DFT results

| formula | space group | case | functional | remark | result |
|---|---|---|---|---|---|
| KSrCeBiO6 | P-1 | - | r²SCAN | - | density 6.17 g/cm³; energy above competing phases -7 meV/atom; cohesive energy 4.99 eV/atom |
| hexagonal palladium tin telluride (Pd$_{2}$SnTe) | P-6m2 | - | r2SCAN+rVV10 | - | magnetic moment 0.0 μB per atom |
| tetragonal AgAl$_{8}$ intermetallic | I4/mmm | - | r²SCAN | - | volume 16 Å³ per atom |
| tetragonal Ag2BeSiS4 | I-4 | Al_i defect | the study of a defect (r2SCAN, against HSE06's band edges) | - | defect's formation energy in mid-gap, under the growth that favours it 5.35 eV; interstitial's formation energy in mid-gap, from its element 2.85 eV |
| ScHfN2 | P63/mmc | (10-10) surface | r2SCAN+rVV10 | - | work function 3.5 eV |
| TaPd6In | P4/mmm | - | r²SCAN | - | density 12.45 g/cm³; energy above competing phases -20 meV/atom; cohesive energy 4.89 eV/atom; states at Fermi level 0.12 per eV per atom |
| tetragonal palladium copper hydride (Pd$_{2}$Cu$_{2}$H) | P4/mmm | - | r²SCAN | - | formation energy -0.1 eV per atom |
| monoclinic copper palladium fluoride (CuPdF$_{4}$) | P2$_{1}$/c | - | r²SCAN | - | volume 13 Å³ per atom |
| tetragonal Sc$_{5}$TlGa$_{2}$ intermetallic | I4/mcm | - | r²SCAN | the magnetic order is undecided | magnetic moment 0.2 μB per atom |
| TiRh | P4/mmm | - | r²SCAN | the magnetic order is undecided | largest atomic moment 0.28 μB; magnetisation 0.00 T; size of the spin polarisation at Fermi level 0.00 %; lead of parallel spins over the best other order -2 meV per magnetic atom |
| monoclinic cesium iridium oxide (Cs$_{4}$IrO$_{4}$) | C2/m | - | r2SCAN+rVV10 | the magnetic order is undecided | magnetic moment 0.0 μB per atom |
| tetragonal silver magnesium aluminum sulfide (AgMg$_{2}$AlS$_{4}$) | I-42m | (110) facet | r²SCAN | - | surface energy 0.6 J/m² |
| YMnIr | Pnma | - | r2SCAN+rVV10 | - | volume 19 Å³ per atom |
| monoclinic magnesium cobalt diphosphate (MgCoP$_{2}$O$_{7}$) | C2 | neutral oxygen-site vacancy, O-rich | r2SCAN+U | - | formation energy 4.1 eV |
| D022 TaPd3 | I4/mmm | (112) surface | LDA | - | work function 5.2 eV |
| triclinic lithium manganese oxide (Li$_{2}$Mn$_{3}$O$_{7}$) | P-1 | - | r2SCAN+U | - | bulk modulus 99 GPa |
| orthorhombic NaFeSe$_{2}$O$_{6}$ | Pna2$_{1}$ | neutral iron-site vacancy | r2SCAN+U | - | change of the net moment by a vacancy 6 μB |
| AuInO2 | R-3m | - | evGW0 | - | calculated band gap 1.5 eV |
| La2SnTe | Cmcm | - | r²SCAN | - | formation energy -1.4 eV per atom |
| monoclinic calcium tellurite (CaTeO$_{3}$) | P2$_{1}$ | - | r²SCAN | - | density 4.17 g/cm³; energy above competing phases 16 meV/atom; cohesive energy 4.69 eV/atom |
| monoclinic palladium telluride (Pd$_{5}$Te$_{7}$) | C2/m | - | r2SCAN+rVV10 | - | volume 24 Å³ per atom |
| orthorhombic magnesium indium chromium selenide (MgInCrSe$_{4}$) | Imma | - | r²SCAN | - | largest atomic moment 2.95 μB; magnetisation 0.00 T; lead of parallel spins over the best other order -9 meV per magnetic atom |
| zircon-type YAsO4 | I41/amd | - | derived from a search for surface states (r2SCAN) | - | share of the crystal's semilocal gap that the face keeps 91 % |
| tetragonal potassium lithium oxide (KLiO) | P4/nmm | - | r2SCAN+rVV10 | - | formation energy -1.6 eV per atom |
| tetragonal Nb$_{3}$Ga$_{2}$ intermetallic | P4/mbm | - | r2SCAN+rVV10 | - | shear modulus 110 GPa; Young's modulus 275 GPa |
| InGa7Sb8 | F-43m | interstitial Ni | the study of a defect (r2SCAN+rVV10, against HSE06's band edges) | - | defect's formation energy in mid-gap, under the growth that favours it 1.90 eV; interstitial's formation energy in mid-gap, from its element 1.36 eV |
| Zn2GeSiP4 | I-4 | - | HSE06 | - | calculated band gap 1.9 eV |
| orthorhombic Mg$_{3}$Pd$_{3}$Zn$_{2}$ intermetallic | Immm | - | r²SCAN | - | volume 15 Å³ per atom |
| orthorhombic scandium rhodium telluride (Sc$_{7}$Rh$_{2}$Te$_{2}$) | Imm2 | - | r2SCAN+rVV10 | - | magnetic moment 0.0 μB per atom |
| ZrNb5C4 | C2/m | - | r²SCAN | - | magnetic moment 0.0 μB per atom |
| CuHg2AlS4 | I-42m | - | HSE06 | - | calculated band gap 1.4 eV |
| orthorhombic lanthanum gold oxide (LaAuO$_{3}$) | Pbcm | - | r²SCAN | - | density 8.43 g/cm³; cohesive energy 5.27 eV/atom |